{"compound": "Si₀.₆₉B₀.₃₁O₀.₆N₀.₈₃ glass", "method": "DFT-r2SCAN", "remark": "a learned potential made the glass", "total dielectric constant (electronic + ionic)": 5.92}
{"compound": "Si₀.₅La₀.₂₆Zr₀.₁₆B₀.₀₈O₁.₃₃N₀.₃₃ glass", "method": "DFT-r2SCAN", "remark": "a learned potential made the glass", "total dielectric constant (electronic + ionic)": 12.7}
{"compound": "SiO₀.₄₃N₁.₀₅ glass", "method": "DFT-r2SCAN", "remark": "a learned potential made the glass", "total dielectric constant (electronic + ionic)": 7.38}
{"compound": "Se₇₀Te₂₅P₅ glass", "method": "r2SCAN+rVV10", "remark": "a learned potential made the glass", "material density [g cm⁻³]": 4.636, "elastic modulus [GPa]": 14.8, "mean number of nearest neighbours": 2.14, "average bond length [Å]": 2.472, "formation energy [eV/atom]": 0.0851}
{"compound": "SiO₂–La₂O₃–B₂O₃ glass (74.2 mol% SiO₂, 22 mol% La₂O₃, 3.8 mol% B₂O₃)", "method": "DFT-r2SCAN", "remark": "a learned potential made the glass", "total dielectric constant (electronic + ionic)": 10.7}
{"compound": "Ge₅₀Te₃₅Sb₁₀Sn₅ glass", "method": "r2SCAN with HSE06's shift", "remark": "a learned potential made the glass; this method failed a lab check: Tauc gap, between like materials", "calculated Tauc band gap [eV]": 0.278}
{"compound": "Ga₂O₃–SiO₂–WO₃–ZnO glass (19 mol% Ga₂O₃, 33.3 mol% SiO₂, 23.8 mol% WO₃, 23.8 mol% ZnO)", "method": "r2SCAN with HSE06's shift", "remark": "a learned potential made the glass", "calculated Tauc band gap [eV]": 4.38, "refractive index (633 nm)": 1.768}
{"compound": "amorphous Si55Al30B15 oxynitride with 47% N", "method": "DFT-r2SCAN", "remark": "a learned potential made the glass", "total dielectric constant (electronic + ionic)": 6.99}
{"compound": "B₁₅H₁₁N₄₇Si₂₇ glass (mass density 2.156 g cm⁻³)", "method": "DFT-r2SCAN", "remark": "a learned potential made the glass", "total dielectric constant (electronic + ionic)": 6.06}
{"compound": "Co₄₃Fe₂₇B₂₂Mo₈ glass", "method": "DFT-r2SCAN", "remark": "a learned potential made the glass", "material density [g cm⁻³]": 8.116, "mean number of nearest neighbours": 12.2, "average bond length [Å]": 2.454, "formation energy [eV/atom]": 0.0301}
{"compound": "Si₀.₆₈Al₀.₁₉Zr₀.₁₃O₀.₉₅N₀.₆₄ glass", "method": "r2SCAN with HSE06's shift", "remark": "a learned potential made the glass", "calculated Tauc band gap [eV]": 3.95, "refractive index (633 nm)": 1.854}
{"compound": "SiO₂-SrO glass (molar ratio 91:9)", "method": "DFT-r2SCAN", "remark": "a learned potential made the glass", "total dielectric constant (electronic + ionic)": 4.70}
{"compound": "SiO₂–Al₂O₃ glass (79.5 mol% SiO₂, 20.5 mol% Al₂O₃)", "method": "DFT-r2SCAN", "remark": "a learned potential made the glass", "total dielectric constant (electronic + ionic)": 4.52}
{"compound": "SiO₂–B₂O₃–Al₂O₃ glass (72.6 mol% SiO₂, 19.7 mol% B₂O₃, 7.6 mol% Al₂O₃)", "method": "r2SCAN+rVV10", "remark": "a learned potential made the glass", "material density [g cm⁻³]": 2.109, "elastic modulus [GPa]": 51.9, "average cation coordination": 3.67, "average bond length [Å]": 1.570, "formation energy [eV/atom]": -2.85}
{"compound": "ZnO–MgO–SnO₂ glass (72 mol% ZnO, 15 mol% MgO, 13 mol% SnO₂)", "method": "DFT-r2SCAN", "remark": "a learned potential made the glass", "total dielectric constant (electronic + ionic)": 12.8}
{"compound": "Si₀.₇₁La₀.₂₉O₀.₇₄N₀.₇₄ glass", "method": "r2SCAN with HSE06's shift", "remark": "a learned potential made the glass", "refractive index (633 nm)": 1.954}
{"compound": "La₂O₃–Ta₂O₅ glass (50 mol% La₂O₃, 50 mol% Ta₂O₅)", "method": "DFT-r2SCAN", "remark": "a learned potential made the glass", "total dielectric constant (electronic + ionic)": 20.7}
{"compound": "ZnO–SiO₂–WO₃–SnO₂ glass (40 mol% ZnO, 30 mol% SiO₂, 20 mol% WO₃, 10 mol% SnO₂)", "method": "r2SCAN+rVV10", "remark": "a learned potential made the glass", "material density [g cm⁻³]": 4.977, "elastic modulus [GPa]": 71.9, "average cation coordination": 4.55, "average bond length [Å]": 1.871, "formation energy [eV/atom]": -2.22}
{"compound": "B₇H₃₂N₃₁Si₃₀ glass (mass density 2.419 g cm⁻³)", "method": "DFT-r2SCAN", "remark": "a learned potential made the glass", "total dielectric constant (electronic + ionic)": 7.34}
{"compound": "Al₀.₄Si₀.₃Y₀.₃O₁.₁₄N₀.₃₄ glass", "method": "r2SCAN+rVV10", "remark": "a learned potential made the glass", "material density [g cm⁻³]": 3.683, "elastic modulus [GPa]": 127, "average cation coordination": 4.82, "average bond length [Å]": 1.990, "formation energy [eV/atom]": -2.87}
{"compound": "amorphous Si65Al18Ca17 oxide", "method": "r2SCAN+rVV10", "remark": "a learned potential made the glass", "material density [g cm⁻³]": 2.535, "elastic modulus [GPa]": 66.1, "average cation coordination": 4.38, "average bond length [Å]": 1.837, "formation energy [eV/atom]": -3.08}
{"compound": "Al₂O₃–La₂O₃–Nb₂O₅ glass (61 mol% Al₂O₃, 27 mol% La₂O₃, 12 mol% Nb₂O₅)", "method": "r2SCAN+rVV10", "remark": "a learned potential made the glass", "material density [g cm⁻³]": 4.518, "elastic modulus [GPa]": 109, "average cation coordination": 5.43, "average bond length [Å]": 2.098, "formation energy [eV/atom]": -3.34}
{"compound": "Te₆₉Sb₃₁ glass", "method": "r2SCAN with HSE06's shift", "remark": "a learned potential made the glass; this method failed a lab check: Tauc gap, between like materials", "calculated Tauc band gap [eV]": 0.604}
{"compound": "SiO₁.₃₃N₀.₄₄ glass", "method": "DFT-r2SCAN", "remark": "a learned potential made the glass", "total dielectric constant (electronic + ionic)": 4.73}
{"compound": "SiO₂–MgO–B₂O₃ glass (62.7 mol% SiO₂, 29.2 mol% MgO, 8.1 mol% B₂O₃)", "method": "r2SCAN with HSE06's shift", "remark": "a learned potential made the glass", "calculated Tauc band gap [eV]": 6.71, "refractive index (633 nm)": 1.527}
{"compound": "As₅₀Ge₂₀Te₃₀ glass", "method": "r2SCAN with HSE06's shift", "remark": "a learned potential made the glass; this method failed a lab check: Tauc gap, between like materials", "calculated Tauc band gap [eV]": 0.631}
{"compound": "B₃₅H₃₀N₃₅ glass (mass density 2.895 g cm⁻³)", "method": "DFT-r2SCAN", "remark": "a learned potential made the glass", "total dielectric constant (electronic + ionic)": 7.92}
{"compound": "amorphous Hf55Sc25Al20 oxynitride with 50% N", "method": "DFT-r2SCAN", "remark": "a learned potential made the glass", "total dielectric constant (electronic + ionic)": 20.5}
{"compound": "B₀.₅₂Al₀.₄₈O₀.₉₁N₀.₃₉ glass", "method": "r2SCAN+rVV10", "remark": "a learned potential made the glass", "material density [g cm⁻³]": 2.533, "elastic modulus [GPa]": 111, "average cation coordination": 3.66, "average bond length [Å]": 1.653, "formation energy [eV/atom]": -2.28}
{"compound": "Si₀.₈₄Al₀.₁₆O₀.₆₁N₀.₈₇ glass", "method": "DFT-r2SCAN", "remark": "a learned potential made the glass", "total dielectric constant (electronic + ionic)": 7.39}
{"compound": "S₃₈Ge₃₂Te₃₀ glass", "method": "DFT-r2SCAN", "remark": "a learned potential made the glass", "total dielectric constant (electronic + ionic)": 13.2}
{"compound": "amorphous Si oxynitride with 85% N", "method": "r2SCAN with HSE06's shift", "remark": "a learned potential made the glass", "calculated Tauc band gap [eV]": 4.66, "refractive index (633 nm)": 1.979}